Computed values

RPBE on rescaled r2SCAN geometries gives the Ti-B pair (Ti on Mo's site and interstitial B) in Mo (Im-3m) (108-site supercell, 4.81 Å apart, sharing 1 host neighbour, B beside 6 Mo) (remark: not checked against measurements; the interaction reaches far, so further shells and periodic images may matter) a pair binding energy (positive when binding is favorable) of 0.078 eV.
RPBE on rescaled r2SCAN geometries predicts that a pair of substitutional silicon atoms on the Ru sublattice of hexagonal ruthenium (P6_3/mmc, No. 194) (cell with 96 lattice sites, actual separation 4.33 Å, nominal site separation 4.27 Å, 3 mutual host neighbours) (remark: the same calculation in r2SCAN missed its lab check on indium's pairs in Cu and Ag; the interaction reaches far, so further shells and periodic images may matter) has a pair binding energy (positive when binding is favorable) of -0.289 eV.